{"compound": "orthorhombic barium indium oxide", "system": "cadmium dopant on an indium site (6-fold site), 1/8 substitution", "method": "PET-OMat-S (machine-learned potential)", "substitution energy E_sub [eV]": 2.11}
{"compound": "NaBa3Ta2O9", "space_group": "No. 164", "system": "fluorine dopant on an oxygen site (next to 2 Ta), 1/18 substitution", "method": "r²SCAN", "remark": "doubtful", "substitution energy E_sub [eV]": -3.38}